## orthorhombic Sc₂TiPd₅ [Pbam]
r²SCAN results
absolute value of eQV_zz/h at the titanium nucleus: 22.1 MHz
highest Ti NQR frequency: 4.54 MHz

## orthorhombic LaPtZnGa₂ [Imm2]
r²SCAN results
remark: metallic, and in good metals electrons carry most of the heat
B/G ratio: 2.69
vl: 4.01 km/s
transverse elastic wave velocity vt: 2.00 km/s
Debye sound velocity vD: 2.24 km/s
θD: 247 K
amorphous limit of the lattice thermal conductivity: 0.61 W/(m K)

## orthorhombic TiMn₅Co₆ [Immm]
r²SCAN results
occupation n_3d per Ti atom: 3.0
EF-referenced center of mass of the occupied Ti 3d partial DOS: -2.31 eV
occupation n_3d per Mn atom: 5.8
EF-referenced center of mass of the occupied Mn 3d partial DOS: -2.09 eV
occupation n_3d per Co atom: 7.9
EF-referenced center of mass of the occupied Co 3d partial DOS: -1.84 eV

## orthorhombic VRh₂ [Pnma]
r²SCAN results
electronic density of states at the Fermi level N(EF): 0.80 per eV per atom

## trigonal KCaBiBr₆ [P3̄1c]
r2SCAN+rVV10 results
electron effective mass m*: 6.50 mₑ

## trigonal LiCoRuF₆ [P3̄1c]
r2SCAN+U results
average Bader charge of Li: 0.92 e
average Bader charge of Co: 1.56 e
average Bader charge of Ru: 1.84 e
average Bader charge of F: -0.72 e

## orthorhombic MgZr₃N [Pmmm]
r²SCAN results
average Bader volume per Mg atom: 9.9 Å³
average Bader volume per Zr atom: 23.9 Å³
average Bader volume per N atom: 14.1 Å³

## LiGaGe [P63mc]
HSE06 results
theoretical band gap Eg: 0.08 eV

## trigonal KGaAsH [P3m1]
r²SCAN results
principal EFG component Vzz at the H site: 0.81 ×10²¹ V/m²
EFG asymmetry (H): 0.00
absolute value of eQV_zz/h at the hydrogen nucleus: 0.056 MHz
highest H NQR frequency: 0.042 MHz

## rhombohedral CsCuF₆ [R3̄m]
r²SCAN results
energy above the hull (EAH): 25 meV atom⁻¹
cohesive energy: 2.88 eV per atom
density: 3.76 g/cm³

## hexagonal LuAuSi [P6̄m2]
r²SCAN results
occupation n_3p per Si atom: 3.1
EF-referenced center of mass of the occupied Si 3p partial DOS: -4.04 eV

## monoclinic Ni₃Rh₂Ir₂ [C2/m]
r²SCAN results
Js: 0.36 T
spin polarization P at the Fermi energy: -2 %

## triclinic In₂CrTiF₈ [P1̄]
r2SCAN+U+rVV10 results
V/N: 14.3 A^3/atom

## monoclinic Ca₄MgRh [C2/c]
r²SCAN results
principal EFG component Vzz at the Mg site: -0.44 ×10²¹ V/m²
EFG asymmetry (Mg): 0.54
absolute value of eQV_zz/h at the magnesium nucleus: 2.12 MHz
highest Mg NQR frequency: 0.606 MHz
principal EFG component Vzz at the Rh site: -11.4 ×10²¹ V/m²
EFG asymmetry (Rh): 0.44

## Ti2Ni3Si [P63/mmc]
r²SCAN results
⟨μ_spin(Ti)⟩ including induced moments: 0.82 μ_B

## triclinic C₁₂H₁₀Br₃N₂Sb [P1̄]
r2SCAN+rVV10 results
effective mass of electrons at an angle of 10° to the crystallographic b axis: 2.7 mₑ
electron effective mass at 14° from the normal to the bc plane: 4.6 mₑ
electron effective mass along a direction 5° from the reciprocal axis c*: 12 mₑ